Computed values

clean (1-102) facet of α-phase Al2O3, ordered monolayer of the phosphonic acid C6H7O3P (R-PO(OH)2 → RPO3H* + H*, R = phenyl, H* on a surface anion), 4.11 molecules per nm², 2 per cell by rev-vdW-DF2 (remark: protons moved, so the layer isn't quite the equation's product) → average number of bonds to the surface 2 per molecule, average distance from the adsorbate's O to the surface Al atoms it is bonded to 1.85 Å
adsorbed I atom on the Si-terminated tetragonal WSi2(112) surface precovered with 14.5 Si atoms/nm², 1.24 nm² cell by rev-vdW-DF2 (remark: the search may have missed a lower arrangement of the layer) → net charge of the adsorbed species by Bader analysis -0.45 e, ΔΦ (after minus before adsorption) -0.01 eV, maximum harmonic vibrational wavenumber of the adsorbate 130 cm⁻¹